First-principles data

1. vapor-phase SiH2 insertion into a bond of BBr3 producing BBr2SiH2Br: ωB97X-D3(BJ) length of the reacting B–Br bond in the first reactant 1.89 angstrom, first-reactant Mayer bond order for the B–Br bond that undergoes reaction 1.38, Hirshfeld atomic charge on boron in reactant 1 0.09 e
2. gas-phase ligand-exchange TS for BBr3 + Si2H6 → BHBr2 + SiH3SiH2Br, singlet path: ωB97X-D3(BJ) B-Br distance (breaking bond) 2.10 angstrom, Mayer bond order of the breaking B–Br bond 0.84, Si-H distance (breaking bond) 1.91 angstrom, Mayer bond order of the breaking Si–H bond 0.28, incipient B–H bond distance 1.23 angstrom, Mayer bond order of the incipient B···H bond 0.68
3. homogeneous gas-phase silylation step BBr3 + Si2H6 → BBr2SiH3 + SiH3Br: ωB97X-D3(BJ) length of the reacting B–Br bond in the first reactant 1.89 angstrom, first-reactant Mayer bond order for the B–Br bond that undergoes reaction 1.38, Hirshfeld atomic charge on boron in reactant 1 0.09 e, interatomic distance of the second reactant's Si–Si bond involved in the reaction 2.33 angstrom, second-reactant Si–Si Mayer bond order for the bond that reacts 0.95, Si Hirshfeld charge (reaction site, second reactant) 0.2 e